Calculations on the vacancy–Ga complex (V_O–Ga_Sn) in rutile SnO2 in P42/mnm (charge +2, spin 1/2, about Cs symmetry, nucleus: Ga with 5 O at 1.84 to 2.19 Å, part of the defect, 2.19 Å from the atom with the most spin) with HSE06 hybrid DFT (remark: the isotropic part lacks core polarization) yield a ⁶⁹Ga principal hyperfine coupling constant (smallest in magnitude) of -27.0 MHz, a middle principal value of A(⁶⁹Ga) by magnitude of -28.8 MHz and a gallium-69 hyperfine parameter along the principal axis of strongest coupling of -31.1 MHz.
With HSE06 hybrid DFT, we obtain for the Zn–Fe complex (Zn_Ga–Fe_Ga) in wurtzite GaN (charge 0, spin 2, about C1 symmetry, nucleus: Ga with 4 N at 1.94 to 1.97 Å, 3.2 Å from the atom with the most spin) (remark: the isotropic part lacks core polarization) a ⁶⁹Ga principal hyperfine coupling constant (smallest in magnitude) of 21.7 MHz, a middle principal value of A(⁶⁹Ga) by magnitude of 22.2 MHz and a gallium-69 hyperfine parameter along the principal axis of strongest coupling of 27.4 MHz.
Calculations on the Ga–C complex (Ga_Al–C_Al) in α-Al2O3 in R-3c (charge 0, spin 1/2, about C1 symmetry, nucleus: Ga with 6 O at 1.79 to 2.23 Å, part of the defect, 3.18 Å from the atom with the most spin) with HSE06 hybrid DFT (remark: this charge is never the stable one; the isotropic part lacks core polarization) yield a ⁶⁹Ga principal hyperfine coupling constant (smallest in magnitude) of 58.9 MHz, a middle principal value of A(⁶⁹Ga) by magnitude of 59.4 MHz and a gallium-69 hyperfine parameter along the principal axis of strongest coupling of 68.6 MHz.
With HSE06 hybrid DFT, we obtain for Ga on As's site next to S on As's site in zinc-blende GaAs in F-43m (charge 0, spin 1/2, about C1 symmetry, nucleus: Ga with 3 As at 2.44 to 2.48 Å and 1 Ga at 2.52 Å, 2.52 Å from the atom with the most spin) (remark: sensitive to the k-mesh; the isotropic part lacks core polarization) a ⁶⁹Ga principal hyperfine coupling constant (smallest in magnitude) of 393 MHz, a middle principal value of A(⁶⁹Ga) by magnitude of 396 MHz and a gallium-69 hyperfine parameter along the principal axis of strongest coupling of 588 MHz.